First-principles data

1. Fe23RuTeS47 (space group Pm): DFT-r2SCAN total magnetic moment per atom 0.0 μB/atom
2. AlSiS₃ (space group R-3, #148): optB86b-vdW total magnetic moment per atom 0.0 μB/atom
3. CuReN₂ (space group P-6m2, #187): DFT-r2SCAN total magnetic moment per atom 0.0 μB/atom
4. Fe₃CrO₆ (space group I-4m2, #119): r2SCAN+U total magnetic moment per atom 0.0 μB/atom
5. Ba₃HgTe₃ (space group P4/nmm, #129): r2SCAN+rVV10 total magnetic moment per atom 0.0 μB/atom
6. CaFe2Si2 (space group I4/mmm): DFT-r2SCAN total magnetic moment per atom 0.0 μB/atom
7. WMo2O6 (space group P42/mnm): r2SCAN+U+rVV10 total magnetic moment per atom 0.0 μB/atom
8. Ti₂BiO (space group Cmcm, #63): DFT-r2SCAN (remark: the magnetic order is undecided) total magnetic moment per atom 0.2 μB/atom